Task: estimate the SevenNet-l3i5 (machine-learned potential) result for CrRh4RuAl2 (space group P4/mmm).
Answer: elastic constant C<sub>44</sub> 111.8 GPa, ν<sub>VRH</sub> 0.348, speed of sound (longitudinal, polycrystalline) 5.624 km s⁻¹, isotropic aggregate V<sub>S</sub> 2.714 km s⁻¹ and θ<sub>D</sub> from elastic constants 377.9 K

Task: estimate the PET-OMat-S (machine-learned potential) result for tetragonal MnNb<sub>5</sub> (space group P4/mmm).
Answer: elastic constant C<sub>44</sub> 19.25 GPa, ν<sub>VRH</sub> 0.419, speed of sound (longitudinal, polycrystalline) 5.190 km s⁻¹, isotropic aggregate V<sub>S</sub> 1.936 km s⁻¹ and θ<sub>D</sub> from elastic constants 254.1 K

Task: estimate the MACE-MPA-0 (machine-learned potential) result for trigonal AlLiO<sub>6</sub>Pb<sub>2</sub> (space group P-31m).
Answer: elastic constant C<sub>44</sub> 50.61 GPa, ν<sub>VRH</sub> 0.301, speed of sound (longitudinal, polycrystalline) 5.301 km s⁻¹, isotropic aggregate V<sub>S</sub> 2.831 km s⁻¹ and θ<sub>D</sub> from elastic constants 412.8 K

Q: What does PET-MAD-S 1.6 (machine-learned potential) give for tetragonal Na<sub>2</sub>S<sub>4</sub>SnZn (space group I-42m)?
A: The elastic constant C<sub>44</sub> is 3.96 GPa and the ν<sub>VRH</sub> is 0.397.

Task: estimate the PET-OMat-S (machine-learned potential) result for tetragonal FeNaP<sub>2</sub>Ru (space group I-4m2).
Answer: elastic constant C<sub>44</sub> 57.09 GPa, ν<sub>VRH</sub> 0.201, speed of sound (longitudinal, polycrystalline) 5.579 km s⁻¹, isotropic aggregate V<sub>S</sub> 3.414 km s⁻¹ and θ<sub>D</sub> from elastic constants 456.3 K

Q: What does MACE-MPA-0 (machine-learned potential) give for trigonal CoH<sub>6</sub>K<sub>2</sub>Mg (space group P-3m1)?
A: The elastic constant C<sub>44</sub> is 7.98 GPa, the ν<sub>VRH</sub> is 0.268, the speed of sound (longitudinal, polycrystalline) is 4.825 km s⁻¹, the isotropic aggregate V<sub>S</sub> is 2.716 km s⁻¹ and the θ<sub>D</sub> from elastic constants is 378.7 K.

Task: estimate the r2SCAN result for cubic CoIr<sub>7</sub> (space group Fm-3m).
Answer: elastic constant C<sub>44</sub> 266.1 GPa, maximum atom-resolved spin moment 2.256 Bohr magnetons, ν<sub>VRH</sub> 0.239, speed of sound (longitudinal, polycrystalline) 5.555 km s⁻¹, isotropic aggregate V<sub>S</sub> 3.255 km s⁻¹ and θ<sub>D</sub> from elastic constants 446.4 K

Task: estimate the MACE-MPA-0 (machine-learned potential) result for trigonal AgCu<sub>4</sub>Ir (space group P3m1).
Answer: elastic constant C<sub>44</sub> 37.35 GPa, ν<sub>VRH</sub> 0.346, speed of sound (longitudinal, polycrystalline) 4.307 km s⁻¹, isotropic aggregate V<sub>S</sub> 2.091 km s⁻¹ and θ<sub>D</sub> from elastic constants 293.0 K

Task: estimate the PET-OMat-S (machine-learned potential) result for tetragonal Cu<sub>9</sub>Pd<sub>2</sub>Pt (space group P4/mmm).
Answer: elastic constant C<sub>44</sub> 86.20 GPa, ν<sub>VRH</sub> 0.340, speed of sound (longitudinal, polycrystalline) 4.729 km s⁻¹, isotropic aggregate V<sub>S</sub> 2.331 km s⁻¹ and θ<sub>D</sub> from elastic constants 333.1 K

Q: What does MACE-MPA-0 (machine-learned potential) give for tetragonal N<sub>4</sub>NbTi<sub>4</sub> (space group I4/m)?
A: The elastic constant C<sub>44</sub> is 122.8 GPa, the ν<sub>VRH</sub> is 0.260, the speed of sound (longitudinal, polycrystalline) is 8.598 km s⁻¹, the isotropic aggregate V<sub>S</sub> is 4.896 km s⁻¹ and the θ<sub>D</sub> from elastic constants is 732.8 K.

Task: estimate the PET-OMAD-S (machine-learned potential) result for Li4HfS4 (space group I-42m).
Answer: elastic constant C<sub>44</sub> 6.01 GPa, ν<sub>VRH</sub> 0.326, speed of sound (longitudinal, polycrystalline) 3.657 km s⁻¹, isotropic aggregate V<sub>S</sub> 1.856 km s⁻¹ and θ<sub>D</sub> from elastic constants 223.7 K

Q: What does EAM (force field) give for rhombohedral Al<sub>2</sub>Cu<sub>2</sub>Pt<sub>3</sub> (space group R3m) (remark: doubtful: it relaxed to a cell whose proportions differ from the given one's by over 8%)?
A: The elastic constant C<sub>44</sub> is 39.13 GPa, the ν<sub>VRH</sub> is 0.367, the speed of sound (longitudinal, polycrystalline) is 4.113 km s⁻¹, the isotropic aggregate V<sub>S</sub> is 1.884 km s⁻¹ and the θ<sub>D</sub> from elastic constants is 260.1 K.

Q: What does PBEsol give for cubic Ru<sub>3</sub>V (space group Pm-3m)?
A: The elastic constant C<sub>44</sub> is 200.4 GPa, the ν<sub>VRH</sub> is 0.287, the speed of sound (longitudinal, polycrystalline) is 6.780 km s⁻¹, the isotropic aggregate V<sub>S</sub> is 3.707 km s⁻¹ and the θ<sub>D</sub> from elastic constants is 519.9 K.

Task: estimate the EAM (force field) result for tetragonal PdTa<sub>2</sub> (space group I4/mcm).
Answer: elastic constant C<sub>44</sub> 67.93 GPa, ν<sub>VRH</sub> 0.377, speed of sound (longitudinal, polycrystalline) 4.593 km s⁻¹, isotropic aggregate V<sub>S</sub> 2.044 km s⁻¹ and θ<sub>D</sub> from elastic constants 262.1 K

Q: What does EAM (force field) give for tetragonal CoNi<sub>4</sub>Pt<sub>5</sub> (space group P4/mmm)?
A: The elastic constant C<sub>44</sub> is 88.82 GPa, the ν<sub>VRH</sub> is 0.377, the speed of sound (longitudinal, polycrystalline) is 4.221 km s⁻¹, the isotropic aggregate V<sub>S</sub> is 1.878 km s⁻¹ and the θ<sub>D</sub> from elastic constants is 270.7 K.

Q: What does Stillinger-Weber (force field) give for tetragonal Hg<sub>3</sub>S<sub>5</sub>Zn<sub>2</sub> (space group I-4m2)?
A: The elastic constant C<sub>44</sub> is 20.00 GPa, the ν<sub>VRH</sub> is 0.369, the speed of sound (longitudinal, polycrystalline) is 4.019 km s⁻¹, the isotropic aggregate V<sub>S</sub> is 1.831 km s⁻¹ and the θ<sub>D</sub> from elastic constants is 216.5 K.